We ran r²SCAN on Ca6Sc15Th2HfO32 in Pm and found that its E_f is -3.6 eV/atom.

We ran r2SCAN+U on the Al2BeO4(010) surface in Pnma, no. 62 and found that its surface energy σ is 2.6 J/m2.

When Ni3Li2O6 in C2/m, no. 12 is calculated with r²SCAN, the maximum atomic magnetic moment μ_max is 1.58 μ_B, the magnetisation μ0M is 0.00 T and the energy of the lowest non-ferromagnetic order relative to the ferromagnetic state is -7 meV per magnetic atom.

We ran r²SCAN on Zr16Li7N24 in Pmmm, no. 47 and found that its shear modulus G is 114 GPa and its elastic modulus (E) is 283 GPa.

When Hf7PbO15 in P21, no. 4 is calculated with r²SCAN, the ⟨γ⟩_Wulff is 0.75 J/m2, the dominant facet family's share of the equilibrium crystal shape (ECS) area is 63 % and the particle flatness (Wulff model) is 3.19.

We ran DD-r2SCANH with spin-orbit coupling on SnCa6O8 in Fm-3m, no. 225 and found that its Eg^dir − Eg (DD-r2SCANH) is 0.04 eV.

When TlAsO4 in Cmcm, no. 63 is calculated with G0W0 with spin-orbit coupling, the calculated VBM–CBM gap is 2.4 eV.

We ran r²SCAN on Na7ZnAlSi3O12 in P1 and found that its V/N is 13 Å^3/atom.

We ran r²SCAN on OsMn in Pm-3m, no. 221 and found that its V/N is 13 Å^3/atom.

When H(i) in ScCu2YTeSe3 in Pm, no. 6 is calculated with r2SCAN, against HSE06's band edges, the donor transition level below the conduction band minimum is 1.11 eV, the EA − EV is 0.18 eV, the depth of the deepest CTL from the closest band edge is 0.18 eV and the formation energy of interstitial H⁺ with the Fermi level at the valence band maximum is 1.48 eV.

We ran HSE on GaSiS in R-3m, no. 166 and found that its calculated minimum direct band gap is 1.85 eV.

We ran GGA-PBEsol on polar Dion–Jacobson phase Nb2NdCsO7 and found that its ρ_calc is 5.75 g/cc and its ΔE vs. competing phases is 10 meV atom⁻¹.

When the Pd2Y3(100) surface in P4/mbm, no. 127 is calculated with r²SCAN, the E_vac − EF is 3.1 eV.

When the Hf2Pb2SrS7(100) surface in Cmc21, no. 36 is calculated with r²SCAN, the surface energy σ is 0.2 J/m2.

We ran r2SCAN+rVV10 on SnCd6Se4S4 in P-42m, no. 111 and found that its shear modulus G is 15 GPa and its elastic modulus (E) is 42 GPa.

We ran r²SCAN on HgBaS2 in Pmc21, no. 26 and found that its ρ_calc is 5.76 g/cc, its ΔE vs. competing phases is 16 meV atom⁻¹ and its atomization energy per atom is 3.48 eV/atom. When it is measured, the density is 5.92 g/cm³ (measured density).